Computed values

Calculations on orthorhombic LuRuB₄ (Pbam) with MACE-MPA-0 (machine-learned potential) yield a formation energy of -0.66 eV/atom.